PBE0 run on Mg2SSe (P-4m2) finished: theoretical electronic band gap = 4.52 eV
BLYP run on NaHgP (P63mc) finished: cell volume per atom = 28.1 Å3/atom
PBE+D3(BJ) run on Bi2SbS3 (P3m1) finished: near-Fermi-level density of states (DOS, window half-width ≈ 0.4 eV) = 0.151 states/eV per atom
r2SCAN run on InGaP2 (Pmn21), -2.25% biaxial strain in the (001) plane, other dimensions held finished: elastic strain energy = 13.08 meV/atom, mean biaxial stress (tension positive) = -4.290 GPa
MACE-MPA-0 (machine-learned potential) run on Zr7C3N4 (C2/m), -0.8% biaxial strain in the (001) plane finished: cell volume per atom = 12.4 Å3/atom
PBEsol run on Mg3CdTe4 (Cm) finished: average nearest-neighbor distance at the 4-coordinate Mg site = 2.789 Å
PBE run on SnSe2 (stannic selenide), nanosheet finished: mean distance to the closest neighbouring atom = 2.745 Å, vertical distance between the top and bottom atoms = 3.193 Å, lattice parameter a = 3.869 Å, average nearest-neighbor distance at the 3-coordinate Se site = 2.745 Å
SevenNet-0 (machine-learned potential) run on Zr2LaKO6 (Amm2) finished: wavenumber of the lowest-lying optical phonon at the Brillouin zone centre (negative if imaginary) = -28.31 1/cm
PBE run on CuIn5S4Se4 (Cmm2) finished: formation energy from the elements = -0.51 eV/atom
PET-MAD-S 1.6 (machine-learned potential) run on HgCdTe2 (P3m1) (remark: without LO-TO splitting) finished: ω_max(Γ) = 142 1/cm
HSE06@PBE run on Ga2PAs (Cm), +3% uniaxial strain along [100] finished: theoretical electronic band gap = 1.65 eV [measured: unstrained GaP0.5As0.5 (alloy, F-43m): band gap 2.05 eV]
SevenNet-l3i5 (machine-learned potential) run on Cu10HfSr (P6/mmm), +1.5% biaxial strain in the (10-10) plane finished: elastic strain energy = 3.144 meV/atom, mean biaxial stress (tension positive) = 2.211 GPa